Compound	Space group	Case	Functional	Remark	Result	expt.
Pt2YSi	P63/mmc	-	optB88-vdW	-	average DOS within approximately ±0.2 eV of the Fermi level 0.435 states/eV per atom	-
PtGaAlIn6O8	F-43m	-	B3PW91	-	calculated smallest valence-to-conduction band gap at the same k-point 2.147 eV	-
Sr3Si2O7	I4/mmm	-	r²SCAN	-	CBM effective mass 0.43 m₀	-
ZnLiGe	P63/mmc	-	PET-OMAD-S (machine-learned potential)	-	formation energy from the elements -0.2 eV/atom	-
SnHf2O	Cc	-	HSE	-	frequency of the lowest Γ-point optical mode (negative values denote imaginary frequencies) 70.17 cm^-1	-
PbCd3S4	Pm	-	r²SCAN	-	CBM effective mass 0.31 m₀	-
HfS3	Cmcm	-	DD-RSH-CAM	-	calculated bandgap 2.0 eV	HfS3 (ZrSe3 type, P21/m): optical gap = 2.8 eV (optical absorption)
Au5Ba	P6/mmm	-	LDA	-	average DOS within approximately ±0.2 eV of the Fermi level 0.475 states/eV per atom	-
Pt5W	P-62m	-	EAM (force field)	-	Hill shear modulus 42.51 GPa; Hill Young's modulus EH 120.1 GPa; elastic stiffness constant C11 313.7 GPa; elastic stiffness constant C12 216.7 GPa; elastic stiffness constant C13 167.6 GPa; elastic stiffness constant C33 329.1 GPa	-
C7H6N2O8	C2	-	MS-B86bl	doubtful: it includes the strain energy of another functional's geometry	formation energy from the elements -0.3 eV/atom	-
InNbF3	Pm-3m	at the lattice parameters of VInF3	GGA-PBEsol	doubtful: a missing or small moment may come from starting with too little spin, or none	589 nm reflectivity 60.31 %; optical constant n at 589 nm 0.535; extinction coefficient at 589 nm 1.743; optical constant n at 193 nm 1.626; extinction coefficient at 193 nm 0.617	-
In4O3	I4/mmm	-	r²SCAN	-	calculated bandgap 0.0 eV	-